DFT results

Pb2Ta2O7 (space group Fd-3m) (on the lattice of Ca2Ta2O7) was studied in MACE-MPA-0 (machine-learned potential), where its G<sub>H</sub> equals 80.60 GPa, its VRH Young's modulus equals 216.4 GPa, its elastic stiffness constant C<sub>11</sub> equals 309.5 GPa, its elastic stiffness constant C<sub>12</sub> equals 188.6 GPa, its elastic stiffness constant C<sub>44</sub> equals 97.74 GPa and its Voigt-Reuss-Hill Poisson ratio ν<sub>VRH</sub> equals 0.342.
Pb<sub>2</sub>Se<sub>3</sub> (space group No. 167) was studied in vdW-DF, where its electronic DOS in a window of about ±0.2 eV centered on the Fermi energy equals 0.888 states/eV per atom.
Within PET-MAD-S 1.6+D3(BJ) (machine-learned potential), XeF<sub>2</sub> (space group No. 139) (uniaxial strain ε = +1.5% along [001]) is found to have an average volume per atom of 20.6 A^3/atom.
Within r²SCAN, Ni<sub>4</sub>AgPdSn<sub>8</sub> (space group No. 12) (biaxially strained by -1% in the (001) plane) is found to have a length of lattice vector a of 17.80 Å, a b of 4.141 Å, a c of 7.356 Å, a ρ of 8.639 g/cm^3, a mean nearest-neighbour distance of 2.606 Å and a smallest first-neighbour distance of silver of 2.612 Å.
NbGeC<sub>2</sub> (space group No. 156) (biaxially strained by -2% in the (0001) plane) was studied in rev-vdW-DF2, where its theoretical energy gap equals 0.00 eV.
HfCo<sub>3</sub>B<sub>2</sub> (space group No. 191) was studied in r2SCAN+rVV10, where its electronic DOS in a window of about ±0.2 eV centered on the Fermi energy equals 0.399 states/eV per atom.
Within PET-OMat-S (machine-learned potential), RuNi<sub>2</sub>Cu<sub>2</sub>Al<sub>5</sub> (space group No. 99) is found to have an enthalpy of formation of -0.50 eV/atom.
La2AuAgSi2 (space group P-6m2) was studied in SevenNet-0 (machine-learned potential), where its bulk modulus equals 76 GPa.
CaMgSb (space group No. 139) (uniaxial strain ε = -2% along [001]) was studied in PET-OMat-S (machine-learned potential), where its average volume per atom equals 26.6 A^3/atom.
Within r²SCAN, V<sub>3</sub>Al (space group No. 63) is found to have an enthalpy of formation of -0.20 eV/atom.
Within DFT-LDA, Cr<sub>7</sub>Ge (space group No. 200) (biaxially strained by -1% in the (111) plane) is found to have an electronic DOS in a window of about ±0.2 eV centered on the Fermi energy of 0.977 states/eV per atom.
ordered Si<sub>0.5</sub>Ge<sub>0.5</sub> (space group No. 187) was studied in GW (G0W0 from r2SCAN), where its theoretical energy gap equals 1.05 eV. Experimentally, Si0.5Ge0.5 (alloy, amorphous) has an optical gap of 1.45 eV (film, hydrogenated a-Si,Ge:H, about 50 at.% Ge, glow discharge, Tauc plot).